Lu2ScNbO7 [Cmcm]
functional: PBEsol
remark: doubtful
electron effective mass m*: 2.18 mₑ

Mg2SnTe4 (magnesium tin telluride) [I-42m]
functional: SG4
electron effective mass m*: 0.46 mₑ

C14H12Br4 [P-1]
functional: rVV10
electron effective mass m*: 0.96 mₑ

hcp argon [P6_3/mmc]
functional: r2SCAN+D3(BJ)
electron effective mass m*: 0.57 mₑ
measured: Ar (solid, Fm-3m): electron mass = 0.45 m_e (from Wannier series of CH3I impurity, impurity exciton spectra)

Li2NbVS4 (lithium niobium vanadium sulfide) [P-6m2]
functional: r2SCAN
remark: doubtful: the gap is so narrow that the bands may be inverted
electron effective mass m*: 0.85 mₑ

Ag3P11 (silver phosphide) [Cm], (001) plane strained biaxially by -3%
functional: r2SCAN
electron effective mass m*: 0.47 mₑ

BaSr3Ti4O12 (barium strontium titanium oxide) [Amm2]
functional: LAK
electron effective mass m*: 0.66 mₑ

Zn5SeTe4 [I-4]
functional: GLLB-SC
electron effective mass m*: 0.10 mₑ